{"compound": "polar o-phase (Pca21) Hf0.5Zr0.5O2 containing uncompensated O vacancies at a site concentration of 3.12%", "system": "(001) film, 0% epitaxial strain, one Hf16Zr16O62 SQS supercell", "method": "r2SCAN+rVV10", "mean Born effective charge of Hf [e]": 5.29, "mean Born effective charge of Zr [e]": 5.12, "mean Born effective charge of O [e]": -2.69}
{"compound": "tetragonal polymorph of Hf0.5Zr0.5O2 (P42/nmc)", "system": "epitaxially strained to the (001) plane of the polar phase at 0% biaxial strain, in its own lowest-energy orientation, single Hf16Zr16O64 SQS", "method": "r2SCAN+rVV10", "mean Born effective charge of Hf [e]": 5.31, "mean Born effective charge of Zr [e]": 5.38, "mean Born effective charge of O [e]": -2.67}
{"compound": "polar Pca2₁ orthorhombic HfO2", "system": "(001) thin film under +2% biaxial strain", "method": "r2SCAN+rVV10", "mean Born effective charge of Hf [e]": 5.20, "mean Born effective charge of O [e]": -2.60}